rhombohedral LuCsF<sub>4</sub> in R-3m, on the lattice of RbLuF4; DFT-PBEsol; mean Cs-site bond distance (CN = 6): 2.749 angstrom
monoclinic Mn<sub>3</sub>LiCsO<sub>6</sub> in C2; DFT-PBEsol; mean Cs-site bond distance (CN = 6): 2.822 angstrom